Simulation summary

* (31-40) 180° domain wall in wurtzite GaN, an IDB* with a kink every 3½ cells, whose step moves those kinks, at +1% biaxial strain across the polar axis: r2SCAN+rVV10 (remark: this method missed its lab check) expansion normal to the domain wall 5 pm
* (10-10) 180° domain wall in wurtzite ZnSe, the zigzag inversion boundary IDB*, at -3% biaxial strain across the polar axis: r2SCAN+rVV10 (remark: this method missed its lab check) expansion normal to the domain wall 7 pm
* (10-10) 180° domain wall in wurtzite BeO, the zigzag inversion boundary IDB*: r2SCAN+rVV10 (remark: this method missed its lab check) expansion normal to the domain wall 2 pm
* (21-30) 180° domain wall in wurtzite ZnO, an IDB* with a kink every 2½ cells, whose step moves those kinks, at +2% biaxial strain across the polar axis: r2SCAN+rVV10 (remark: this method missed its lab check) expansion normal to the domain wall 6 pm
* (10-10) 180° domain wall in wurtzite AlN, the zigzag inversion boundary IDB*, at -1% biaxial strain across the polar axis: r2SCAN+rVV10 (remark: this method missed its lab check) expansion normal to the domain wall 3 pm